Simulation summary

FeScC2 [Amm2, No. 38] by PBEsol+SOC → magnetization M 0.23 μ_B/atom
GaCu2BSe4 [Ama2, No. 40] by PET-MAD-S 1.6 (machine-learned potential) → V/N 19.4 Å^3/atom
Ir2HfY [P4/mmm, No. 123] by DFT (PBEsol) → density of states within about 0.2 eV of the Fermi energy 0.676 states/eV per atom, Fermi-surface average of vF 4.143 10⁵ m/s
MoSnTi2S8 [Pmm2, No. 25], constrained to the Ti2VMoS8 lattice by r2SCAN+rVV10 (remark: doubtful) → k (589 nm) 1.383
Au2Cs4AsP [Amm2, No. 38] by GLLB-SC → average electron effective mass 0.49 m_0
Ag6Ti2HfMg3 [Cmmm, No. 65] by MS-PBEl → density of states within about 0.4 eV of the Fermi energy 0.584 states/eV per atom, spin polarization ratio near the Fermi energy 16.41 %, largest atomic spin magnetic moment 0.971 μB
C2H8CdN2O4Te2 [P2_1/c, No. 14], external pressure of 8 GPa by r2SCAN meta-GGA → orientationally averaged effective hole mass (harmonic average) 1.371 m_0
Ta3Au5 [P4/mmm] by WC → density of states within about 0.2 eV of the Fermi energy 0.751 states/eV per atom